Relaxed structures from a DFT study of interstitial C near the interface of nitrided SiO2 on 4H-SiC(11-20)

They can include metastable forms and reference structures, such as a clean host or a free molecule. Learned potentials proposed many of the starting structures, and made any amorphous part.

A periodic cell (C69H4N12O60Si107, charge -1, net moment 1 μB), relaxed in r2SCAN:
252
Lattice="10.6618 0 0 0 10.0772 0 0.2082 1.0451 27.3764" pbc="T T T"
C 2.684 2.11 0.524
Si 2.589 0.156 0.566
Si 0.904 2.861 0.609
Si 7.975 0.382 0.718
Si 4.548 5.262 0.722
Si 9.899 5.368 0.664
Si 0.865 7.827 0.72
Si 6.153 7.793 0.681
C 6.264 9.669 0.683
Si 6.233 2.833 0.777
N 0.825 4.623 0.81
N 4.569 7.018 0.768
N 0.956 9.592 0.812
N 7.819 2.132 0.895
N 6.173 4.585 0.874
N 9.94 7.123 0.859
Si 0.036 0.224 2.146
C 10.666 2.11 2.107
C 8.887 4.65 2.101
C 1.815 7.135 2.144
C 7.141 7.152 2.132
Si 3.595 7.729 2.081
C 3.581 9.635 2.075
C 8.922 9.685 2.139
Si 5.341 0.24 2.189
C 5.316 2.127 2.237
Si 3.547 2.721 2.175
Si 8.877 2.762 2.164
C 3.541 4.618 2.161
Si 1.776 5.252 2.162
Si 7.118 5.267 2.186
Si 8.909 7.782 2.151
C 4.456 7.154 3.593
Si 2.69 0.171 3.677
Si 8.046 0.235 3.731
C 2.657 2.052 3.679
C 8.044 2.142 3.747
Si 0.895 2.733 3.697
C 0.891 4.625 3.707
Si 4.452 5.246 3.729
Si 9.78 5.27 3.705
C 9.753 7.17 3.703
Si 0.865 7.776 3.678
Si 6.235 7.776 3.731
C 0.902 9.666 3.705
C 6.261 9.669 3.717
Si 6.244 2.754 3.766
C 6.254 4.652 3.753
Si 3.488 7.73 5.071
Si 3.567 2.666 5.223
C 3.529 4.49 5.17
Si 1.809 5.248 5.246
C 1.72 7.15 5.173
Si 0.061 0.231 5.269
Si 5.394 0.202 5.277
C 0.048 2.131 5.267
C 5.372 2.1 5.291
Si 8.937 2.774 5.283
C 8.916 4.662 5.267
Si 7.113 5.293 5.306
C 7.145 7.191 5.303
Si 8.939 7.795 5.278
C 3.603 9.629 5.251
C 8.947 9.687 5.27
C 4.221 6.766 6.32
Si 4.431 5.099 6.696
Si 8.1 0.281 6.822
C 2.725 2.107 6.819
C 8.081 2.158 6.834
Si 6.286 2.747 6.83
Si 0.957 2.759 6.81
C 6.273 4.621 6.841
C 0.952 4.652 6.814
Si 9.838 5.285 6.81
C 9.857 7.179 6.822
Si 0.983 7.787 6.791
C 0.955 9.678 6.819
C 6.342 9.76 6.827
Si 2.73 10.289 6.824
Si 6.474 7.895 6.925
C 4.817 7.481 7.362
Si 1.884 5.302 8.333
C 0.08 2.147 8.367
C 5.401 2.147 8.375
Si 3.618 2.752 8.378
Si 8.964 2.779 8.371
C 3.633 4.626 8.365
C 8.961 4.661 8.365
Si 7.177 5.294 8.361
C 1.892 7.202 8.362
C 7.305 7.184 8.438
Si 9.034 7.81 8.392
C 8.982 9.705 8.37
C 3.604 9.772 8.427
Si 0.091 10.33 8.377
Si 5.41 10.341 8.368
Si 3.629 7.909 8.589
C 2.725 2.169 9.95
C 8.066 2.154 9.919
Si 0.956 2.786 9.911
Si 6.287 2.788 9.898
C 0.973 4.672 9.895
C 6.298 4.677 9.915
Si 4.52 5.301 9.897
Si 9.859 5.296 9.899
C 9.907 7.19 9.929
Si 1.004 7.814 9.915
Si 6.329 7.81 9.927
C 0.972 9.706 9.944
C 6.304 9.701 9.9
Si 8.083 10.335 9.905
Si 2.732 10.371 9.956
C 4.547 7.195 10.059
C 5.406 2.17 11.439
Si 1.864 5.288 11.434
Si 7.178 5.308 11.448
Si 9.003 7.818 11.447
Si 5.422 10.343 11.43
C 10.727 2.153 11.455
Si 3.616 2.796 11.474
Si 8.944 2.768 11.467
C 3.648 4.681 11.458
C 8.953 4.662 11.456
C 1.889 7.197 11.453
C 7.217 7.203 11.463
Si 3.665 7.821 11.547
C 3.634 9.723 11.499
C 8.965 9.711 11.458
Si 10.74 10.331 11.485
Si 0.913 2.745 13.021
Si 6.274 2.792 12.991
C 0.958 4.647 12.99
C 6.293 4.682 13.036
Si 4.508 5.314 13.02
Si 9.871 5.303 12.966
C 9.918 7.19 12.986
Si 1.022 7.808 12.997
Si 6.35 7.817 13.014
C 6.317 9.714 12.976
Si 8.093 10.318 13.021
Si 2.728 10.363 13.035
C 8.043 2.146 13.053
C 2.687 2.168 13.063
C 4.586 7.194 13.103
C 0.974 9.699 13.096
N 10.598 2.025 14.341
N 5.249 2.164 14.277
N 3.517 4.645 14.338
N 2.034 7.128 14.277
N 7.353 7.159 14.317
Si 1.907 5.389 14.424
N 9.03 9.599 14.367
Si 5.365 10.477 14.387
Si 9.013 2.784 14.545
Si 3.666 2.894 14.481
Si 7.269 5.399 14.48
Si 3.606 7.846 14.538
Si 8.966 7.835 14.46
C 3.667 9.713 14.52
C 9.023 4.686 14.559
Si 10.618 10.349 14.568
H 3.168 10.082 15.425
O 6.352 10.122 15.608
O 0.944 5.163 15.747
H 8.433 2.292 15.815
O 6.489 4.946 15.829
O 9.674 7.125 15.775
Si 10.005 5.512 15.924
O 3.17 2.538 16.014
O 4.166 7.358 15.986
O 0.456 9.905 16.088
O 4.18 4.702 17.154
Si 5.765 5.066 17.246
Si 6.423 10.03 17.184
Si 3.361 3.338 17.423
O 9.565 5.054 17.42
Si 4.668 7.614 17.491
O 7.814 9.356 17.587
O 5.184 9.133 17.693
Si 0.548 9.976 17.714
O 6.451 1.428 17.794
O 5.872 6.576 17.799
O 0.414 1.45 18.124
O 1.926 3.593 18.095
O 6.431 4.014 18.272
O 1.969 9.419 18.252
O 4.246 2.513 18.517
O 3.478 7.348 18.552
O 10.105 9.156 18.593
Si 5.852 2.578 18.727
Si 0.973 2.663 19.013
Si 9.899 5.024 18.996
Si 8.547 9.282 19.016
O 0.449 6.061 19.324
Si 2.747 8.534 19.367
O 10.357 3.543 19.462
O 7.9 8.013 19.777
O 8.639 5.483 19.917
O 8.268 10.577 19.962
O 3.907 9.402 20.078
O 6.318 2.335 20.239
O 1.855 2.129 20.255
O 1.779 7.938 20.523
Si 0.662 6.804 20.752
Si 8.435 6.862 20.765
Si 7.211 1.203 20.976
O 9.896 7.412 21.236
Si 4.55 9.801 21.499
O 6.138 10.157 21.472
Si 2.341 1.831 21.751
O 3.741 1.05 21.922
O 1.038 5.722 21.902
O 7.449 6.63 22.013
O 8.07 1.955 22.126
O 1.14 0.979 22.438
O 4.295 8.563 22.504
O 2.6 3.186 22.601
O 9.7 4.101 22.646
O 7.01 4.217 22.905
Si 8.333 3.277 23.035
Si 0.186 5.156 23.166
Si 6.824 5.791 23.268
O 5.283 6.289 23.52
Si 4.91 7.862 23.823
O 10.158 6.362 23.956
Si 0.989 10.841 24.037
O 6.355 8.521 24.053
Si 2.3 3.388 24.181
O 1.216 4.568 24.254
O 10.103 10.718 24.411
O 1.889 9.587 24.463
O 8.57 2.794 24.569
O 7.666 5.98 24.643
O 1.605 2.061 24.786
O 8.866 8.259 24.99
O 7.533 10.523 24.967
O 3.609 3.692 25.053
Si 9.071 6.66 25.096
O 3.95 8.193 25.092
Si 8.866 1.329 25.181
Si 7.414 8.934 25.174
Si 2.8 9.155 25.731
Si 4.021 3.957 26.595
O 9.492 6.111 26.552
O 6.933 8.395 26.606
O 3.342 10.471 26.573
O 1.799 8.363 26.722
O 9.13 1.292 26.764
O 5.571 3.44 26.819
H 0.368 3.583 26.754
O 4.091 5.587 26.78
H 5.929 11.073 27.176

A periodic cell (C69H4N12O60Si107, charge -1, net moment 1 μB), relaxed in r2SCAN:
252
Lattice="10.6618 0 0 0 10.0772 0 0.2082 1.0451 27.3764" pbc="T T T"
C 2.732 2.142 0.538
Si 2.645 0.18 0.58
Si 0.955 2.892 0.627
Si 8.024 0.408 0.724
Si 9.96 5.396 0.679
Si 6.214 7.823 0.701
C 6.315 9.697 0.687
Si 6.277 2.861 0.775
N 0.886 4.654 0.84
Si 4.601 5.297 0.763
Si 0.943 7.851 0.764
N 1.013 9.616 0.831
N 7.863 2.159 0.896
N 6.225 4.614 0.883
N 4.636 7.05 0.865
N 10.017 7.147 0.884
C 0.046 2.138 2.117
C 8.944 4.677 2.115
C 7.218 7.179 2.137
C 3.629 9.666 2.095
C 8.972 9.709 2.145
Si 0.083 0.247 2.161
Si 5.386 0.27 2.189
C 5.356 2.155 2.232
Si 3.591 2.762 2.182
Si 8.92 2.786 2.169
C 3.595 4.655 2.2
Si 1.831 5.283 2.197
Si 7.175 5.294 2.191
C 1.888 7.163 2.2
Si 3.659 7.756 2.177
Si 8.992 7.807 2.175
Si 2.713 0.258 3.662
Si 8.083 0.254 3.731
C 2.683 2.13 3.674
C 8.076 2.16 3.743
Si 0.925 2.772 3.71
C 0.948 4.662 3.742
C 6.295 4.673 3.747
Si 9.836 5.296 3.725
C 4.522 7.177 3.726
C 9.856 7.194 3.735
Si 6.308 7.799 3.727
C 0.949 9.694 3.719
C 6.299 9.693 3.712
Si 6.281 2.779 3.757
Si 4.5 5.273 3.766
Si 0.982 7.801 3.75
Si 3.591 2.694 5.242
C 3.599 4.554 5.245
Si 3.635 7.936 5.194
C 3.601 9.793 5.192
Si 0.082 0.244 5.274
Si 5.412 0.259 5.255
C 0.07 2.14 5.264
C 5.397 2.137 5.27
Si 8.962 2.776 5.283
C 8.952 4.661 5.265
Si 1.86 5.281 5.293
Si 7.166 5.281 5.294
C 1.884 7.189 5.284
C 7.211 7.18 5.256
Si 8.977 7.802 5.274
C 8.97 9.694 5.265
C 4.593 7.756 6.689
Si 8.108 0.28 6.814
C 2.717 2.109 6.818
C 8.101 2.147 6.824
Si 6.309 2.704 6.822
Si 0.956 2.759 6.818
C 6.312 4.566 6.812
C 0.955 4.65 6.821
Si 9.842 5.286 6.817
C 9.846 7.177 6.814
Si 0.97 7.794 6.834
Si 6.366 7.939 6.761
C 0.953 9.682 6.823
C 6.351 9.796 6.797
Si 2.729 10.304 6.817
Si 4.466 4.89 6.873
C 4.238 6.525 7.279
Si 7.142 5.286 8.338
C 7.154 7.189 8.318
Si 5.384 10.304 8.348
C 0.063 2.135 8.365
C 5.385 2.111 8.36
Si 3.572 2.642 8.424
Si 8.951 2.771 8.371
C 8.935 4.658 8.357
Si 1.85 5.266 8.37
C 1.801 7.179 8.385
Si 3.606 7.796 8.381
Si 8.943 7.795 8.351
C 3.58 9.725 8.41
C 8.956 9.687 8.36
Si 0.07 10.312 8.377
C 3.55 4.45 8.455
C 8.04 2.135 9.908
Si 0.925 2.753 9.922
Si 6.257 2.76 9.884
C 0.923 4.641 9.909
C 6.263 4.653 9.889
Si 4.474 5.268 9.881
Si 9.813 5.276 9.902
C 9.813 7.168 9.901
Si 0.93 7.79 9.903
Si 6.264 7.793 9.878
C 0.928 9.674 9.943
C 6.275 9.679 9.883
Si 8.051 10.315 9.895
C 2.676 2.091 9.978
C 4.499 7.182 9.954
Si 2.698 10.304 9.951
C 5.372 2.143 11.426
Si 1.823 5.265 11.434
Si 7.135 5.284 11.429
C 1.835 7.171 11.432
C 7.163 7.177 11.419
Si 8.945 7.795 11.429
C 8.926 9.688 11.449
Si 5.386 10.314 11.411
C 10.686 2.125 11.457
Si 8.907 2.744 11.464
Si 3.578 2.761 11.472
C 8.908 4.637 11.45
C 3.609 4.653 11.453
Si 3.623 7.794 11.473
C 3.601 9.685 11.488
Si 10.703 10.304 11.482
C 8.004 2.121 13.046
Si 0.877 2.718 13.019
Si 6.237 2.766 12.978
C 0.917 4.621 12.988
C 6.252 4.656 13.018
Si 4.466 5.285 13.005
Si 9.831 5.279 12.957
C 4.54 7.164 13.047
C 9.875 7.166 12.965
Si 0.984 7.782 12.981
Si 6.303 7.79 12.975
C 6.28 9.687 12.959
Si 2.695 10.331 13.022
Si 8.055 10.293 13.011
C 2.652 2.139 13.063
C 0.938 9.672 13.092
N 10.559 2.001 14.339
N 5.213 2.139 14.265
N 3.479 4.621 14.333
N 1.998 7.102 14.26
N 7.31 7.134 14.281
Si 1.868 5.365 14.418
Si 8.923 7.812 14.437
N 8.995 9.575 14.358
Si 5.334 10.451 14.373
Si 8.974 2.76 14.538
Si 3.631 2.869 14.478
C 8.983 4.663 14.549
Si 7.228 5.376 14.458
Si 3.576 7.816 14.496
C 3.638 9.682 14.504
Si 10.583 10.325 14.564
H 3.136 10.041 15.412
O 6.334 10.115 15.592
O 0.903 5.147 15.741
H 8.393 2.271 15.809
O 6.45 4.928 15.81
O 9.626 7.105 15.757
Si 9.963 5.494 15.913
O 4.162 7.32 15.935
O 3.147 2.515 16.017
O 0.428 9.894 16.089
O 4.151 4.686 17.149
Si 5.736 5.049 17.231
Si 6.392 10.014 17.168
Si 3.334 3.321 17.422
O 9.526 5.048 17.414
Si 4.637 7.592 17.446
O 7.778 9.34 17.591
O 5.144 9.113 17.651
Si 0.527 9.971 17.714
O 6.41 1.406 17.793
O 5.841 6.561 17.781
O 0.386 1.442 18.134
O 1.899 3.581 18.092
O 6.407 3.998 18.254
O 1.954 9.434 18.264
O 4.218 2.507 18.525
O 3.434 7.335 18.496
O 10.083 9.143 18.583
Si 5.827 2.567 18.721
Si 0.943 2.66 19.016
Si 9.87 5.021 18.987
Si 8.527 9.281 19.012
O 0.429 6.05 19.311
Si 2.741 8.517 19.347
O 10.324 3.54 19.456
O 7.886 8.023 19.797
O 8.617 5.489 19.914
O 8.268 10.588 19.948
O 3.927 9.341 20.068
O 6.308 2.336 20.232
O 1.82 2.149 20.272
O 1.779 7.919 20.507
Si 0.657 6.791 20.737
Si 8.431 6.864 20.77
Si 7.209 1.208 20.965
O 9.898 7.405 21.233
Si 4.56 9.787 21.48
O 6.146 10.15 21.456
Si 2.355 1.837 21.748
O 3.753 1.048 21.862
O 1.04 5.711 21.889
O 7.463 6.63 22.032
O 8.061 1.963 22.121
O 1.178 0.975 22.464
O 4.31 8.579 22.525
O 2.645 3.178 22.613
O 9.694 4.111 22.634
O 7.013 4.222 22.933
Si 8.336 3.28 23.034
Si 0.189 5.154 23.156
Si 6.845 5.798 23.293
O 5.308 6.306 23.551
Si 4.946 7.884 23.836
O 10.18 6.364 23.959
O 6.399 8.537 24.045
Si 1.032 10.846 24.063
Si 2.328 3.399 24.188
O 1.214 4.551 24.239
O 10.143 10.729 24.427
O 1.919 9.588 24.505
O 8.596 2.797 24.564
O 7.697 5.987 24.666
O 1.661 2.063 24.807
O 8.897 8.266 25.016
O 7.571 10.532 24.987
O 3.621 3.753 25.068
Si 9.106 6.667 25.11
O 4.011 8.224 25.121
Si 8.903 1.341 25.189
Si 7.443 8.944 25.183
Si 2.856 9.178 25.76
Si 4.057 4.002 26.607
O 9.549 6.136 26.569
O 6.933 8.409 26.608
O 3.399 10.503 26.584
O 9.177 1.319 26.77
O 5.61 3.483 26.814
H 0.42 3.629 26.766
O 4.129 5.63 26.823
O 1.89 8.377 26.778
H 5.983 11.09 27.173

A periodic cell (C69H4N12O60Si107), relaxed in r2SCAN:
252
Lattice="10.6618 0 0 0 10.0772 0 0.2082 1.0451 27.3764" pbc="T T T"
C 2.747 2.162 0.548
Si 2.657 0.198 0.575
Si 0.973 2.908 0.625
Si 8.034 0.422 0.712
Si 9.98 5.405 0.67
Si 6.223 7.838 0.692
C 6.324 9.711 0.681
Si 6.289 2.876 0.768
N 0.906 4.669 0.849
Si 4.616 5.313 0.781
Si 0.962 7.864 0.752
N 1.027 9.63 0.83
N 7.874 2.172 0.894
N 6.239 4.628 0.887
N 4.652 7.066 0.904
N 10.037 7.157 0.873
Si 0.091 0.263 2.148
C 0.061 2.151 2.117
C 8.963 4.686 2.115
C 7.228 7.188 2.126
C 3.638 9.692 2.103
C 8.981 9.717 2.137
Si 5.397 0.286 2.179
C 5.369 2.168 2.231
Si 3.609 2.787 2.188
Si 8.933 2.796 2.162
C 3.619 4.681 2.23
Si 1.853 5.298 2.2
Si 7.191 5.302 2.188
C 1.91 7.179 2.2
Si 3.675 7.784 2.195
Si 9.004 7.816 2.153
Si 2.717 0.3 3.653
Si 8.093 0.258 3.717
C 2.706 2.175 3.695
C 8.086 2.161 3.737
Si 0.937 2.784 3.708
C 0.975 4.668 3.748
Si 9.862 5.293 3.716
C 9.881 7.193 3.701
Si 0.973 7.815 3.713
Si 6.338 7.812 3.714
C 0.956 9.713 3.713
C 6.31 9.701 3.705
Si 6.291 2.78 3.753
C 6.308 4.678 3.75
Si 4.521 5.306 3.801
C 4.536 7.222 3.791
Si 5.407 0.242 5.239
C 7.314 7.158 5.178
Si 9.033 7.802 5.233
Si 3.515 7.99 5.165
C 3.588 9.822 5.192
Si 0.083 0.25 5.267
C 0.079 2.141 5.262
C 5.406 2.126 5.274
Si 3.618 2.752 5.268
Si 8.967 2.753 5.279
C 3.651 4.641 5.332
C 8.982 4.641 5.26
Si 1.868 5.289 5.3
Si 7.212 5.258 5.276
C 1.815 7.192 5.264
C 8.976 9.686 5.255
Si 6.527 7.756 6.721
Si 2.712 0.261 6.805
C 2.719 2.14 6.817
C 8.093 2.085 6.819
Si 6.324 2.682 6.812
Si 0.95 2.764 6.815
C 6.389 4.52 6.812
C 0.954 4.653 6.824
Si 9.844 5.274 6.815
C 9.839 7.17 6.81
C 3.942 7.547 6.846
Si 0.934 7.793 6.831
C 6.282 9.636 6.78
C 0.95 9.683 6.823
Si 8.082 10.288 6.804
Si 4.617 5.066 6.926
C 5.045 6.785 6.944
C 5.379 2.094 8.34
Si 5.374 10.268 8.339
C 10.724 2.125 8.36
Si 3.589 2.719 8.382
Si 8.947 2.737 8.367
C 3.576 4.598 8.399
C 8.957 4.627 8.361
Si 7.181 5.247 8.354
Si 1.805 5.26 8.382
C 1.674 7.149 8.439
C 7.229 7.149 8.352
Si 8.977 7.781 8.372
C 3.564 9.715 8.387
C 8.949 9.666 8.361
Si 10.72 10.31 8.376
Si 3.369 7.839 8.512
C 2.692 2.124 9.936
C 8.034 2.118 9.906
Si 0.916 2.743 9.919
Si 6.253 2.74 9.881
C 0.921 4.625 9.92
C 6.258 4.637 9.888
Si 4.479 5.271 9.895
Si 9.808 5.255 9.917
C 9.787 7.149 9.936
C 4.452 7.172 9.899
Si 6.254 7.776 9.853
C 0.917 9.675 9.946
C 6.262 9.661 9.873
Si 2.69 10.323 9.944
Si 8.042 10.298 9.896
Si 0.869 7.782 9.961
C 5.366 2.132 11.419
C 3.604 4.649 11.447
Si 1.814 5.254 11.447
Si 7.123 5.269 11.437
C 1.818 7.162 11.447
C 7.124 7.165 11.413
Si 8.909 7.783 11.446
Si 5.379 10.305 11.411
C 10.681 2.116 11.454
Si 8.897 2.731 11.468
Si 3.577 2.758 11.469
C 8.898 4.624 11.455
Si 3.599 7.786 11.473
C 3.588 9.683 11.472
C 8.91 9.676 11.451
Si 10.687 10.299 11.492
C 7.995 2.112 13.046
Si 0.867 2.711 13.023
Si 6.229 2.757 12.981
C 0.907 4.614 12.991
C 6.241 4.646 13.018
Si 4.457 5.277 13.009
Si 9.818 5.269 12.968
C 4.521 7.16 13.033
C 9.853 7.158 12.972
Si 0.964 7.776 12.999
Si 6.284 7.783 12.978
C 6.266 9.678 12.955
Si 2.682 10.326 13.021
Si 8.043 10.285 13.018
C 2.644 2.134 13.051
C 0.925 9.665 13.093
N 10.549 1.994 14.336
N 5.201 2.129 14.258
N 3.467 4.615 14.326
N 1.983 7.096 14.267
N 7.292 7.125 14.277
Si 1.856 5.358 14.427
Si 8.904 7.805 14.45
N 8.983 9.567 14.358
Si 5.324 10.443 14.377
Si 8.964 2.752 14.545
Si 3.622 2.862 14.479
Si 7.215 5.365 14.465
Si 3.561 7.81 14.498
C 3.626 9.676 14.498
C 8.971 4.654 14.553
Si 10.572 10.319 14.575
H 3.121 10.034 15.405
O 6.332 10.107 15.585
O 0.888 5.139 15.742
H 8.382 2.256 15.811
O 6.434 4.914 15.807
O 9.609 7.096 15.762
Si 9.948 5.485 15.926
O 4.166 7.308 15.919
O 3.133 2.508 16.01
O 0.421 9.889 16.09
O 4.139 4.675 17.139
Si 5.723 5.039 17.234
Si 6.387 10.007 17.166
Si 3.322 3.312 17.424
O 9.509 5.035 17.418
Si 4.631 7.585 17.439
O 5.133 9.108 17.633
O 7.771 9.331 17.588
Si 0.523 9.965 17.722
O 6.4 1.402 17.78
O 5.834 6.554 17.771
O 0.379 1.436 18.136
O 1.885 3.573 18.084
O 6.396 3.989 18.253
O 1.952 9.431 18.261
O 4.209 2.495 18.519
O 3.421 7.328 18.477
O 10.076 9.132 18.578
Si 5.818 2.556 18.72
Si 0.935 2.656 19.02
Si 9.858 5.013 18.995
Si 8.521 9.273 19.012
O 0.417 6.043 19.306
Si 2.739 8.509 19.342
O 10.313 3.532 19.458
O 7.879 8.015 19.796
O 8.605 5.482 19.918
O 8.264 10.584 19.941
O 3.934 9.32 20.062
O 6.301 2.323 20.228
O 1.819 2.155 20.273
O 1.774 7.913 20.498
Si 0.652 6.786 20.731
Si 8.425 6.86 20.773
Si 7.207 1.2 20.962
O 9.894 7.399 21.229
Si 4.562 9.777 21.474
O 6.149 10.139 21.453
Si 2.363 1.841 21.745
O 3.755 1.042 21.846
O 1.04 5.706 21.881
O 7.462 6.627 22.039
O 8.058 1.959 22.117
O 1.185 0.985 22.468
O 4.31 8.577 22.529
O 2.666 3.177 22.616
O 9.69 4.114 22.625
O 7.011 4.218 22.941
Si 8.336 3.277 23.028
Si 0.187 5.152 23.147
Si 6.848 5.794 23.299
O 5.313 6.306 23.565
Si 4.959 7.887 23.833
O 10.184 6.364 23.956
O 6.415 8.539 24.032
Si 1.047 10.853 24.064
Si 2.335 3.405 24.184
O 1.21 4.545 24.232
O 10.161 10.723 24.437
O 1.942 9.597 24.505
O 8.608 2.795 24.557
O 7.702 5.984 24.673
O 1.678 2.068 24.814
O 8.905 8.263 25.033
O 7.583 10.532 24.996
O 3.618 3.78 25.077
Si 9.113 6.663 25.107
O 4.04 8.239 25.132
Si 8.918 1.341 25.182
Si 7.451 8.943 25.176
Si 2.881 9.191 25.755
Si 4.065 4.025 26.607
O 9.565 6.133 26.57
O 6.917 8.414 26.6
O 3.419 10.516 26.593
O 9.191 1.332 26.768
O 5.617 3.503 26.814
H 0.437 3.647 26.766
O 4.135 5.651 26.849
O 1.918 8.387 26.779
H 5.994 11.101 27.166
